Crystal  Space group  Theory  Volume per atom [Å³/atom]
Cu<sub>2</sub>SeCl<sub>2</sub>  Pmmm  rev-vdW-DF2  23.2